Simulation summary

TiVInC [P63mc] | DFT-PBEsol | formation enthalpy -0.6 eV atom⁻¹
tetragonal Ca2SnSiP4 [I-4] | SCAN0 | computed electronic band gap 3.0 eV
hexagonal Li2NbVS4 [P-6m2], lattice parameters set to Li2NbVSe4 values | DFT-PBEsol | mean nearest-neighbor separation 2.536 Å | average distance from the S site to its 6 nearest neighbors 2.596 Å
tetragonal AmOCl [P4/nmm], +0.75% uniaxial strain parallel to [110] | DFT-r2SCAN | magnetic moment per atom 2.0 μB/atom
triclinic C2Cl16Si6 [P-1], at 4.5 gigapascals | DD-RSH-CAM | computed lowest direct bandgap 7.296 eV
monoclinic C12H14N4O2 [P21/c], at 3 gigapascals | HLE16 (remark: doubtful) | hole eff. mass (directional harmonic avg.) 8.519 m₀
rhombohedral Ti3MoN4 [R-3m], +1% biaxial strain parallel to (0001) | DFT-r2SCAN | atomic volume 10 Å^3/atom
Zr3Ta3In2 [I4mm], on the lattice of Ta3Nb3In2 | SOGGA | electronic density of states near the Fermi level (within about 0.2 eV) 0.729 states/eV per atom
tetragonal Pd2AuIn [P42/mmc] | DFT-PBEsol | electronic density of states near the Fermi level (within about 0.4 eV) 0.345 states/eV per atom
CuVO3 [Im-3], -3% biaxial strain in the (001) plane | BEEF-vdW | computed electronic band gap 0.0 eV
trigonal V2CrS4Se2 [P3m1] | vdW-DF-C09 | electronic density of states near the Fermi level (within about 0.2 eV) 0.473 states/eV per atom | spin polarization around the Fermi energy -28.96 % | highest spin magnetic moment among all atomic sites 0.690 μ_B
β-MoSi2, [0001] axis strained by +3%, remaining dimensions unchanged | SOGGA11 | strain energy per atom 12.44 meV per atom | tension-positive uniaxial stress 9.449 GPa
InAlO3 [R3c], -1% biaxial strain in the (0001) plane | DFT-r2SCAN | CBM effective mass 0.32 m₀
MnPt2Co3 [C2/m], +1.5% uniaxial strain along [010], other dimensions held | DFT-HSE06 (remark: doubtful: the cell isn't fully relaxed) | electronic density of states near the Fermi level (within about 0.2 eV) 0.297 states/eV per atom | spin polarization around the Fermi energy -32.53 % | highest spin magnetic moment among all atomic sites 4.186 μ_B | strain energy per atom 7.367 meV per atom | tension-positive uniaxial stress 0.851 GPa
orthorhombic MgIr2O6 [Cmmm] | MACE-MPA-0 (machine-learned potential) | formation enthalpy -1.3 eV atom⁻¹
monoclinic Sn2GeZnO4 [Pm] | rVV10 | CBM effective mass 0.42 m₀